| compound | space group | case | functional | remark | me* [m0] | observed |
|---|---|---|---|---|---|---|
| SnGe3S2Se2 | Pm | uniaxial strain ε = -2.4% along [010] | rev-vdW-DF2 | doubtful | 0.39 | - |
| Au2BiSbSe4 | Cc | - | r²SCAN+rVV10 | - | 0.36 | - |
| NaLiV2O4 | P-3m1 | - | PBE | - | 1.31 | - |
| K3Ta2NbO9 | P4/mmm | - | PBEsol | - | 0.40 | - |
| Zr4HfO10 | Immm | under 3 GPa | r2SCAN | - | 0.88 | - |
| In2Ga3P2As3 | Imm2 | under uniaxial strain of -4.5% in the [001] direction, other dimensions fixed | LDA | - | 0.04 | - |
| paraelectric lithium niobate | - | under 12 GPa | PBE | - | 0.60 | - |
| Na5Sr2As3 | I4/mmm | - | PBEsol | doubtful: the gap is so narrow that the bands may be inverted | 0.09 | - |
| InAlMgO4 | R3m | - | r²SCAN+D3(BJ)-ATM | - | 0.32 | - |
| BaIn2Te4 | - | two-dimensional structure, keeping the BaBi2Te4 lattice | r2SCAN | - | 0.33 | - |
| SnPbSSe | - | two-dimensional structure, under an in-plane biaxial strain of +1.5% | GLLB-SC | doubtful | 0.21 | - |
| CdAlS2Cl | P2/m | - | r2SCAN | - | 0.30 | - |
| InAl2GaO6 | R3 | biaxially strained by +3% in the (0001) plane, cell otherwise fixed | PBE | - | 0.26 | - |
| hexagonal diamond (carbon) | - | under 2 GPa | PBEsol+D3 | - | 0.37 | C (diamond, Fd-3m) at ambient pressure: electron mass = 0.386 m_e (single crystal, conductivity, time-resolved cyclotron resonance) |
| B2NP | R3m | - | PBE | - | 0.41 | - |
| CaPbTi2O6 | P4mm | uniaxial strain ε = +1.5% along [110] | PBE | doubtful | 0.91 | - |
| LiCdPO4 | I-4 | - | r2SCAN | - | 0.55 | - |
| Ti2GeO6 | C2 | - | WC | - | 1.77 | - |
| WMoS2Se2 | Pm | -1.5% biaxial strain in the (001) plane | GFN1-xTB (tight binding) | doubtful | 0.79 | - |
| K3TaNb2O9 | Cmmm | - | PBEsol | - | 0.39 | - |
| Ge2CO6 | C222 | - | revPBE | - | 0.48 | - |
| WMo3S8 | P-6m2 | uniaxial strain ε = +1.5% along [11-20] | GFN1-xTB (tight binding) | - | 0.85 | - |
| Cu2ScGaO4 | P-3m1 | - | RPBE | - | 0.45 | - |
| ZrSiC2 | P3m1 | - | PW91 | doubtful | 0.52 | - |
| Cd4SeTe3 | Cm | +2.4% biaxial strain in the (100) plane | PBE | - | 0.05 | - |
| Ga4TeSe3 | P3m1 | (0001) in-plane biaxial strain of +1% | PBE+D3(BJ) | doubtful: the gap is so narrow that the bands may be inverted | 0.07 | - |
| Sr2OCl2 | Cmmm | under 1.5 GPa | revPBE | - | 0.68 | - |
| CaPbAl4Se8 | P422 | - | PBE | - | 0.38 | - |
| lithium fluoride | Fm-3m | - | LDA | - | 0.93 | - |
| Hg3Zn5S8 | Pm | under uniaxial strain of +3% in the [010] direction, other dimensions fixed | PBE | - | 0.13 | - |
| MgGeNAs | P3m1 | - | r2SCAN | - | 0.31 | - |
| KLaSn2O6 | Fm-3m | - | r2SCAN | - | 0.23 | - |